| Compound | Space group | Theory | Rigidity modulus [GPa] | Modulus of elasticity [GPa] |
|---|---|---|---|---|
| LaN | I4mm, No. 107 | r2SCAN | 53.4 | 139 |